NbTi3Si3Ge (#6), neutral missing Si atom (site 2 of 3), 32-atom cell / HISS / electronic DOS in a window of about ±0.4 eV centered on the Fermi energy: 0.421 states/eV per atom
Be2SnGeP4 (#82), Pb dopant on a Ge site, 1 in 4 / SCAN (remark: doubtful: it includes the strain energy of another functional's geometry) / energy of substitution: 1.09 eV
InGa4As3Sb2 (R3m), (11-20) surface, 8.4 Å film / DFT-HSE06 (remark: doubtful: it includes the strain energy of another functional's geometry) / E_surf: 0.51 J/m²
ferroelectric RbH2PO4 (Fdd2), N substituting for O (next to 1 H and 1 P), 1 in 16 / r2SCAN+D3(BJ)-ATM (remark: doubtful: the cell isn't fully relaxed) / energy of substitution: 4.70 eV
VTe2H (R3m), sheet, 1 layer / HISS / calculated direct band gap: 2.150 eV / hole effective mass (harmonic mean over directions): 0.329 mₑ
HgZn2S3(11-20) slab (#156), 9.7 Å film / HISS / calculated band gap: 2.89 eV
NiAu2In (#123), Pt dopant on an Au site, 1 in 16 / optB88-vdW (remark: doubtful: it includes the strain energy of another functional's geometry) / energy of substitution: -0.53 eV
Sc4Hf4BiAs3 (#107) / DFT-PBEsol / atomic volume: 20.3 Å3/atom
TaWSSe3 (#156), neutral missing Ta atom (next to 6 Se), 36-atom cell / DFT-HSE06 / electronic DOS in a window of about ±0.4 eV centered on the Fermi energy: 0.260 states/eV per atom
CaBiS2Cl(100) slab (#12), 19.7 Å film / DFT-r2SCAN / E_surf: 0.39 J/m²
HfCoNiGa (#216), Al dopant on a Ga site, 1 in 8 / DFT-r2SCAN / electronic DOS in a window of about ±0.4 eV centered on the Fermi energy: 0.282 states/eV per atom / net magnetic moment of the simulation cell (spin only): 15.77 μ_B / maximum spin magnetic moment on a single atom: 1.481 μ_B
V3SnO8 (#3), neutral missing vanadium atom (site 2 of 3), 24-atom cell, from the pure elements / BLYP (remark: doubtful: it includes the strain energy of another functional's geometry) / defect formation energy: 5.54 eV
Ca2Pt3AlSi4 (#21), Ir dopant on a Pt site (4-fold site), 1 in 9 / SG4 / electronic DOS in a window of about ±0.4 eV centered on the Fermi energy: 0.385 states/eV per atom
Sr5BiAs2 (#140), neutral missing As atom, 32-atom cell / HISS / electronic DOS in a window of about ±0.4 eV centered on the Fermi energy: 0.287 states/eV per atom
Ti5C3Si2 (#12) / rMS-RPBEl / electronic DOS in a window of about ±0.4 eV centered on the Fermi energy: 0.331 states/eV per atom
Pt2NiZn (I4/mmm), (100) surface, 7.8 Å film / DFT-HSE06 / total magnetic moment per atom: 0.41 Bohr magnetons per atom